Calculated properties

| compound | symmetry | system | method | remark | activation energy for diffusion with a frozen-in vacancy concentration [eV] |
|---|---|---|---|---|---|
| HfN | Fm-3m | Pd migration by the vacancy mechanism, on Hf's site, paired with a vacancy of Hf | PBEsol on r2SCAN geometries | the same calculation in r2SCAN missed its lab check | 3.04 |